Calculated properties

* Pt2Al3 (space group P-3m1), free-standing 0.21 nm thick (01-12) film, 3 atomic layers, 300 K, current along [2-1-10]: r2SCAN (remark: not checked against measurements) ballistic conductance per width 3.65 G₀/nm, ballistic conductance per cross-sectional area 1.34 ×10¹⁵ S/m², ratio to the bulk's ballistic conductance per area 2.77, ratio to the bulk's conductivity (at the same constant relaxation time) 3.37
* hydrogen-doped anatase TiO2 (I41/amd), 0.781% O-site substitution, 4.6×10²⁰ cm⁻³, regularly spaced neutral dopants, constrained to the pristine r2SCAN cell, no SO coupling: TASK on r2SCAN geometries (remark: not checked against measurements) band velocity relative to the undoped band's (corrected for the array's band folding, at the Fermi surface) 0.95, spectral weight kept by the unfolded band (at the Fermi surface) 98 %, share of the band on H (at the Fermi surface) 0.0 %, share of the band on the replaced atom before doping (at the Fermi surface) 0.0 %
* initially clean asymmetric-dimer Ge(100)-p(2×2) with HCl added to a coverage of 3.1 × 10¹⁴ cm⁻², recoil ejection of H from the surface, primary knock-on atom H, 0.52 Å deeper than the outermost atom, 1 H–Ge bond to the slab, directed along the normal toward vacuum, 1.28 nm² cell, 0 K: r2SCAN (remark: this method missed its lab check on differences between elements' cohesive energies) frozen-atom removal energy (to take neutral H far away with every atom frozen) 3.17 eV
* amorphous phase of In-Ga-Zn-O with 3:1:1 cation stoichiometry, O atom (bonded to 2 In and 2 Zn; to 2 In, 1 Ga and 2 Zn without the defect; 2.66 Å from the defect) at an O vacancy (charge +2; the missing O was bonded to 2 In and 2 Zn; nearest metals Zn at 2.2 Å, In at 2.5 Å, Zn at 2.6 Å, In at 2.7 Å and Zn at 3.6 Å): r2SCAN (remark: such values missed their lab check; a learned potential made the glass) quadrupole coupling C_Q of ¹⁷O -1.67 MHz, field-gradient asymmetry η 0.70